Simulation summary

Q: What does r2SCAN+rVV10 give for the band of the bend of OH bonded to Si (mixed with the Si-O stretch of OH bonded to Si; motion of the slab's own bonds; the lower in wavenumber of 2 such; one mode per cell) at the reacting site before the step O-SiMe3* + SiCl4 → O-SiCl3* + SiMe3Cl (earlier: SiMe3(NMe2) binds at O-H and loses NMe2 as HNMe2) on SiO2(101) (α-cristobalite, 4.9 single silanols/nm²) (1.6 nm² cell) (remark: not checked against measurements)?
A: The infrared band strength per cell for out-of-plane polarisation is 0.4 km/mol.

Q: What does r2SCAN molecular dynamics give for the recoil ejection of N from the surface of TiN(100) after 2.8 per nm² N-to-3 Cl replacements on the bare surface (kick along the outward normal to the N atom, which has 4 N-Ti bonds to the surface and lies 2.65 Å below the highest atom, 0.71 nm² cell at 0 K, one trajectory after a recoil of 11.79 eV)?
A: The normal kinetic energy of the N atom at 4.3 fs is 10.61 eV, the normal kinetic energy of the N atom at 9.02 fs is 7.79 eV, the normal kinetic energy of the N atom at 13.7 fs is 5.25 eV, the normal kinetic energy of the N atom at 20.72 fs is 3.00 eV, the normal kinetic energy of the N atom at 29.36 fs is 1.61 eV and the normal kinetic energy of the N atom at 44.13 fs is 0.57 eV.

Task: estimate the DFT-r2SCAN result for an O atom (bonded to 2 In and 1 Ga; 3.33 Å from the defect) at interstitial H (charge -1; as H on metal; nearest metals Ga at 1.6 Å, In at 2.8 Å, In at 3.1 Å, In at 3.3 Å and Ga at 3.3 Å) in amorphous oxide with a metal composition of In:Ga:Zn = 4:1:1 (remark: not checked against measurements; a learned potential made the glass; usually not the lowest form at this charge; without the cell's charged background, about 0.2 eV higher per unit of positive charge; with the core hole its sign may differ).
Answer: O 1s binding energy shift in the initial-state approximation, relative to the O mean in the pristine film -0.58 eV and change in the atom's initial-state O 1s binding energy on introducing the defect -0.36 eV

Q: What does r2SCAN+rVV10//rev-vdW-DF2 give for the reaction Zr(CH3)2Cp2(g) + 37/6 SiH2Cl2(g) → ZrSi2(s) + CpH(g) + 25/6 SiCl2(g) + 7/2 C2H4(g) + 13/6 H2(g) + 4 HCl(g) (remark: this method missed its lab check, putting depositions too far uphill)?
A: The electronic energy of reaction is 11.98 eV, the Gibbs free energy of reaction at 200 °C and 1 bar partial pressure of each gas is 6.54 eV, the Gibbs free energy of reaction at 300 °C and 1 bar partial pressure of each gas is 5.46 eV and the Gibbs free energy of reaction at 400 °C and 1 bar partial pressure of each gas is 4.38 eV.

Task: estimate the optB88-vdW//rev-vdW-DF2 result for Si3H8(ads) → SiH3SiH2SiH2(ads) + H(ads) on Si-terminated CoSi2(111), CO-precovered at 3.6 nm⁻² (1.12 nm² cell) (remark: the same calculation in rev-vdW-DF2 missed its lab check on clean surfaces' barriers).
Answer: Ea from the adsorbed reactant 0.70 eV, reverse activation energy relative to the separately adsorbed products 1.14 eV and energy of the activated complex relative to the reactant in the gas phase 0.05 eV

Q: What does ωB97M-V//r2SCAN+rVV10 give for the reaction NH3(g) + C2H5* → NH2* + C2H6(g) (exchange with a surface group; the molecule's H atom bonds to the surface group's C atom, and the rest of the molecule stays on the surface) at a surface Al atom on AlN(0001) surface with spectator H adatoms away from the reaction site (H on three top atoms in four, a neighbouring Al bears H, 1.00 nm² cell) (remark: not checked against measurements; a higher saddle may lie on the way; the barrier may be largely the molecule's release from another site)?
A: The activation barrier from the adsorbed state is 1.63 eV, the energy of the transition state above the separated reactants is -0.92 eV and the energy barrier of the reverse surface reaction, from adsorbed products is 1.11 eV.

Task: estimate the DFT-r2SCAN result for an added Zn atom in a-ZrSiO4 (charge 0, mean over cells' lowest sites) (remark: not checked against measurements; a learned potential made the glass).
Answer: insertion energy relative to bulk Zn 1.38 eV and solution energy (atomic Zn reference) -0.10 eV

Task: estimate the r2SCAN+rVV10 result for the ligand transfer F* + AlCl3 → Cl* + AlFCl2, which hands Cl to a top Al atom (originally bonded to 6 F) on 6-coordinate surface site on α-AlF3(01-12) (1.92 nm² cell).
Answer: bond distance of the new Cl–Al bond in the final state 2.14 Å

Task: estimate the rev-vdW-DF2 result for an ordered monolayer of the alcohol C8H18O (R-OH → RO* + H*, R = octyl, H* on a surface anion) on bare α-Al2O3(1-102) (2.74 molecules per nm², 2 per cell).
Answer: no. of gauche bonds in tails 0 per cell, ⟨N_bonds⟩ (molecule–surface) 1 per molecule and average distance from the adsorbate's O to the surface Al atoms it is bonded to 1.81 Å

Q: What does DD-RSH-CAM give for a Sr dopant on a Ga site (SrGa) in ordered Ga0.875Al0.125As (F-43m) (an ordered alloy, on the 24g site with 4 As neighbours at a mean 2.46 Å) (remark: a further charge may be stable; this method missed its lab check)?
A: The most positive thermodynamically stable charge state is 0.00 e and the minimum stable charge state is -1 e.

Task: estimate the DFT-r2SCAN result for vacancy-mediated migration of Au in NbSi2 (P6222) (on Nb's site, paired with a vacancy of Nb, rich limits set by the pure elements or spontaneous vacancies, ignoring other compounds) (remark: this method missed its lab check; an upper bound; diffusion in real samples may be far faster).
Answer: activation energy for diffusion including vacancy formation in the niobium-rich limit 8.72 eV and activation energy for diffusion including vacancy formation in the silicon-rich limit 7.12 eV

Task: estimate the ωB97M-V/SMD//B3LYP-D4 result for the third transition state in the aqueous oxidation of the In-As bond of In(OH)2(H2O)-AsH2 (a cluster model of InAs) by H2O2 with H3O⁺ (3 further explicit waters, etchant at 1 mol/L, its parts already together, multistep oxidation; at this point: In-As breaks) (remark: the vibrations don't confirm a saddle).
Answer: Wiberg bond index (WBI) for the In-As bond to the departing group 0.07, net atomic charge of the indium centre from intrinsic atomic orbitals 1.62 e and partial charge on the leaving arsenic from intrinsic atomic orbital analysis 0.59 e

Q: What does rev-vdW-DF2 give for the band of the symmetric Ru-C stretch of CH2 bonded to three Ru (one mode per cell) at the reacting site after the step Me* → CH2* + H* (earlier: Me is adsorbed alone) on adsorbate-free Ru(0001) (1.0 nm² cell) (remark: not checked against measurements; the product may have lower forms)?
A: The infrared band strength per cell for out-of-plane polarisation is 0.0 km/mol.

Q: What does r2SCAN on HSE06 geometries give for a N–vacancy defect pair (NO–VLa) in hexagonal La2O3 (P-3m1) (charge -3, spin 1/2, on the O site with 6 La at a mean 2.73 Å, about C1 symmetry, nucleus: N with 5 La at 2.42 to 2.77 Å, part of the defect and with the most spin)?
A: The quadrupolar coupling constant CQ for nitrogen-14 is 5.72 MHz and the atomic spin population (Voronoi partitioning) is 0.883 electrons.

Task: estimate the rev-vdW-DF2//r2SCAN+rVV10 result for the etch step *Ir + *OH + HBr(g) → *Ir-Br + H2O(g) (HBr turning OH into H2O; once the site has reacted with 1 HBr) on bare IrO2(110) (1.20 nm² cell) (remark: not checked against measurements).
Answer: reaction energy from the separated reactants to the separated products 0.45 eV, E_rxn at the best site found, isolated reactants to isolated products -0.38 eV and energy of reaction from the isolated reactants to the adsorbed products, without desorption -1.78 eV

Task: estimate the r2SCAN+rVV10 result for a Pca2_1 Hf0.5Zr0.5O2(111) ferroelectric capacitor with Pt(111) electrodes under short-circuit boundary conditions (6 cation planes thick, ordered alloy, fcc Pt strained to fit the film, abrupt single-domain model, polarization counted from cubic fluorite, polarized from bottom to top, with one O vacancy just under cation plane 6 from the bottom (by its place in the cubic fluorite), on a site that is threefold in the bulk, one per 45 Å², neutral cell, planes counted from the interface that the polarization points away from) (remark: not checked against measurements; an electrode reconstructed; the vacancy moved to another sort of site, and these values are for that one).
Answer: layer-averaged cation Bader charge (cation layer 1) 2.62 e, layer-averaged cation Bader charge (cation layer 2) 2.67 e, layer-averaged cation Bader charge (cation layer 3) 2.67 e, layer-averaged cation Bader charge (cation layer 4) 2.67 e, layer-averaged cation Bader charge (cation layer 5) 2.67 e and layer-averaged cation Bader charge (cation layer 6) 2.53 e

Q: What does PW6B95-D3(BJ)//ωB97X-D3(BJ) give for the gas-phase protolysis Pt(CH3)2(cod) + (CH3)3CNH2 → Pt((CH3)3CNH)(CH3)(cod) + CH4 (cod: 1,5-cyclooctadiene) (remark: the same calculation in ωB97M-V missed its lab check on activation energies)?
A: The enthalpy of activation at 298 K (singlet pathway, from separated reactants) is 161.2 kJ mol⁻¹.

Task: estimate the DD-PBE0 on HSE06 geometries result for a C–La defect pair (CO–LaHf) in monoclinic HfO2 (charge 0, spin 1/2, on the O site with 4 Hf at a mean 2.20 Å, about C1 symmetry, nucleus: O with 3 Hf at 2.02 to 2.14 Å, 4.49 Å from the atom with the most spin).
Answer: ¹⁷O A_iso -11.6 MHz, electron–nuclear dipolar coupling constant T for ¹⁷O (A∥ = A_iso + 2T) -2.53 MHz, CQ(¹⁷O) -1.00 MHz and atomic spin population (Voronoi partitioning) 0.015 electrons

Q: What does RPBE//r2SCAN+rVV10 give for the reaction 1/2 F2(g) → F(surface) on Rh(111) surface carrying 12.1 adsorbed fluorine atoms per nm², with no termination before adsorption (0.75 nm² cell) (remark: r2SCAN+rVV10 missed its lab check; a rebuilt layer, which a real surface needn't reach; r2SCAN+rVV10's magnetism here may be an artefact)?
A: The cumulative average reaction energy up to this coverage, starting from zero is -1.95 eV and the avg. reaction energy, initial coverage 8.0 nm⁻², final coverage as stated is -1.64 eV.

Task: estimate the LAK on r2SCAN geometries result for the 96 O atoms in non-crystalline Ga-Zn oxide of metal composition Ga:Zn = 2:1 (defect-free, quenched sample 8) (remark: such values missed their lab check; a learned potential made the glass).
Answer: mean absolute C_Q(¹⁷O) (all sites) 4.51 MHz, average absolute nuclear quadrupole coupling constant (C_Q) of ¹⁷O for the 87 sites with 3-fold metal coordination 4.70 MHz and average absolute nuclear quadrupole coupling constant (C_Q) of ¹⁷O for the 7 sites with 4-fold metal coordination 2.39 MHz

Task: estimate the r2SCAN with semicore states result for a Ga atom (bonded to 4 O at 1.78 to 1.91 Å) in Ga2O3 in the amorphous phase (defect-free, quenched sample 5) (remark: such values missed their lab check; a learned potential made the glass; the sign means little, as η is near 1).
Answer: nuclear quadrupole coupling constant C_Q of ⁷¹Ga 22.9 MHz

Q: What does ωB97X-D3(BJ) give for gaseous Fe(CO)5⁻ (doublet, in loosely held pieces, anion of: pentacarbonyliron)?
A: The zero-point energy EZP is 1.050 eV.

Q: What does HSE06 (relaxed in HSE06) give for a-In-Sn-O (In:Sn = 9:1) containing an H_i defect (153-atom sample no. 4) (remark: a learned potential made the glass; the activation energy is too high, to judge by measurements on In-Ga-Zn oxides)?
A: The long-range migration barrier from the lowest-energy site, charge state +1 is 1.14 eV.

Q: What does rev-vdW-DF2 on r2SCAN+rVV10 geometries give for the reaction Si-N + H2 → Si-H + H-N of one molecule with one Si-N bond in Si4O5N2 glass (at one 1.84 Å bond picked for a low transition state and for a low product, with the attacked Si bonded to 3 O and 1 N, and the leaving N to 3 Si at angles of 110° and 142° to the bond) (remark: barely checked against measurements; a learned potential made the glass; probably about 0.2 eV too low, to judge by coupled cluster on molecules)?
A: The barrier height ΔE‡ relative to the infinitely separated molecule and glass is 1.37 eV and the reaction barrier measured from the molecule's most stable state beside the bond is 0.98 eV.